DFT results

crystal & space group & system & method & remark & net moment [μB per atom] \\
\hline
tetragonal W4Fe & I4/m & - & BLYP & - & 0.4 \\
VSe & P63/mmc & +2.4% biaxial strain in the (10-10) plane, other dimensions held & DFT (PBEsol) & not the ground state & 1.1 \\
tetragonal PbCrF6 & I4/m & - & DFT (PBEsol) & - & 0.2 \\
PtNi4 & I4/mmm & - & DFT (PBEsol) & - & 0.5 \\
monoclinic YbFe2O4 & C2/m & - & HSE06 hybrid DFT & 4f moments left out & 0.0 \\
cubic Rb2RuI6 & Fm-3m & - & MS2 & - & 0.2 \\
tetragonal MnAuZn6 & P4/mmm & spins ferromagnetic & MS0 & - & 0.4 \\
MgCrO3 & Cmcm & - & DFT (PBEsol) & - & 0.4 \\